Computed values

- the reaction CH3OH* → CH2OH* + H* on Ru(0001) precovered with 1.9 chd per nm², 1.59 nm² cell, chd: 1,3-cyclohexadiene: rev-vdW-DF2 (remark: this method missed its lab check on clean surfaces' barriers; any barrier to entering the layer is left out) ETS − E(gas-phase reactant) 0.15 eV
- elementary step H2O* → OH* + H* on Br-covered Mo(321) with 7.2 preadsorbed Br atoms per nm², 1.11 nm² cell: r2SCAN+rVV10//rev-vdW-DF2 (remark: the same calculation in rev-vdW-DF2 missed its lab check on clean surfaces' barriers; any barrier to entering the layer is left out) ETS − E(gas-phase reactant) -0.26 eV
- CH2CHCH2 loss from Ir(CH2CHCH2)3* to give Ir(CH2CHCH2)2* and CH2CHCH2* on Ir(111) with a pre-existing adlayer of 1.9 CH2CHCH2 per nm², 1.61 nm² cell: r2SCAN+rVV10//rev-vdW-DF2 (remark: the same calculation in rev-vdW-DF2 missed its lab check on clean surfaces' barriers; any barrier to entering the layer is left out) ETS − E(gas-phase reactant) -0.76 eV